First-principles data

[r2SCAN and r2SCAN+rVV10] ZnInGaSe4 (space group I-4, no. 82) (remark: signs depend on the cell's orientation): electronic part of the linear electro-optic coefficient r63 = -3.17 pm/V, electronic part of the linear electro-optic coefficient r41 = -3.21 pm/V, electronic part of the linear electro-optic coefficient r51 = 0.44 pm/V, electronic part of the linear electro-optic coefficient r13 = 0.44 pm/V
[r2SCAN + spin-orbit coupling] KBiSe2 (space group R-3m) (remark: The undoped crystal's own electrons and holes change the coefficient by 10 μV/K or more up to 10¹⁹ per cm³ at 900 K, and the second set's often at heavier doping and lower temperature too. Those values, of which some even have their sign reversed, hang on the gap, and on giving electrons and holes the same relaxation time. r2SCAN usually makes a gap too narrow. HSE06 gives these bands a gap of 1.17 eV): Seebeck coefficient along a at zero doping and T = 600 K = -515 uV/K, Seebeck coefficient along a at zero doping and T = 900 K = -332 uV/K, intrinsic Seebeck coefficient along the c axis at 600 K = -520 uV/K, intrinsic Seebeck coefficient along the c axis at 900 K = -274 uV/K
[r²SCAN] ordered Hg0.5Zn0.5S (space group Pna21, no. 33) (remark: signs depend on the cell's orientation): piezoelectric coefficient d15 = 12.7 pC/N, piezoelectric coefficient d24 = 11.8 pC/N, piezoelectric coefficient d31 = 3.6 pC/N, piezoelectric coefficient d32 = 4.4 pC/N, piezoelectric coefficient d33 = -6.7 pC/N
[r2SCAN + spin-orbit coupling] AgIn3P2Se2 (space group P-4m2, no. 115), holes (remark: The undoped crystal's own electrons and holes change the coefficient by 10 μV/K or more up to 10¹⁸ per cm³ at 600 K and up to 10¹⁹ at 900 K, and the second set's often at heavier doping and lower temperature too. Those values, of which some even have their sign reversed, hang on the gap, and on giving electrons and holes the same relaxation time. r2SCAN usually makes a gap too narrow. HSE06 gives these bands a gap of 0.92 eV): 300 K Seebeck coefficient when doped to 1e+18 carriers per cubic centimeter = 545 uV/K, 300 K Seebeck coefficient when doped to 1e+19 carriers per cubic centimeter = 352 uV/K, 300 K Seebeck coefficient when doped to 1e+20 carriers per cubic centimeter = 183 uV/K, 300 K Seebeck coefficient when doped to 1e+21 carriers per cubic centimeter = 77 uV/K